We ran r2SCAN+rVV10 on the reaction Hf(NO3)4 → Hf(NO3)4* (between the inhibitors) at a full inhibitor layer of (dimethylamino)trimethylsilane (bound by SiMe3(NMe2) → SiC5H14N* + ½ H2; 1.9 per nm²) on clean Ru(0001) (cell footprint 1.57 nm²) (remark: not checked against measurements; the inhibitors move aside, over an unknown barrier; the top may be a constrained point on the way into the layer) and found that its transition-state energy (relative to the separated reactants) is -1.51 eV.
We ran r2SCAN ΔSCF on HSE06 geometries on an O atom (bonded to 2 Si at 1.67 to 1.73 Å and 1 In at 2.26 Å; 5.1 Å from the defect's centre; 1.8 Å into the amorphous SiO2 from the interface) at an O vacancy (charge 0; 0.4 Å into the amorphous SiO2 from the interface) in a stack of SiO$_2$ on InGaZnO$_4$ (both amorphous, model 2) (remark: atoms' shifts narrowly missed their lab check; one small model of the interface; includes a wider rearrangement of the stack) and found that its core-level O 1s binding-energy shift (relative to the same atom without the defect) is 0.70 eV.